Computed values

[GGA-PBEsol] monoclinic CaGa4O7 (C2/c), carbon-on-gallium substitution (site 2 of 2), 1/8 substitution: substitutional energy = 3.96 eV
[r2SCAN meta-GGA] orthorhombic Sr2Rh5Sb4 (Fmmm), germanium-on-antimony substitution, 1/12 substitution (remark: doubtful: a reported test of magnetic order or of stability may not show what is said of it): substitutional energy = -0.48 eV
[SevenNet-0 (machine-learned potential)] tetragonal CrZn6 (I4/mmm), aluminum-on-zinc substitution (site 1 of 2), 1/24 substitution: substitutional energy = -0.19 eV
[r2SCAN meta-GGA] Pd2In3 (P-3m1), Ta substituting for Pd, 1 in 12 (remark: doubtful): substitutional energy = 2.94 eV
[MACE-MPA-0 (machine-learned potential)] zinc-blende CdSe, bismuth-on-cadmium substitution, 1/16 substitution: substitutional energy = 1.52 eV
[SOGGA] Zr5Te6 (P-3m1), Ti substituting for Zr (site 4 of 4), 1 in 15: substitutional energy = 0.54 eV
[mBEEF] Al5BN3As3 (P3m1), C substituting for N (site 1 of 3), 1 in 12 (remark: doubtful: it includes the strain energy of another functional's geometry): substitutional energy = 1.14 eV
[r2SCAN meta-GGA] cubic Au3Cu (Pm-3m), gallium-on-copper substitution, 1/8 substitution: substitutional energy = -0.11 eV